Computed values

Compound; Case; Functional; Remark; ¹⁷O QCC (C_Q) [MHz]
InGaZnO4 with an amorphous structure; "O atom (bonded to 2 In, 1 Ga and 1 Zn; 3.95 Å from the defect) at interstitial H (charge -1; as a hydroxyl; nearest metals Ga at 2.6 Å, Zn at 2.6 Å, Zn at 2.8 Å, In at 2.9 Å and In at 3.1 Å)"; HSE06 on r2SCAN geometries; "such values missed their lab check; a learned potential made the glass; metals trap two of the electrons, and in HSE06 such forms are almost never as stable as charge +1"; 4.47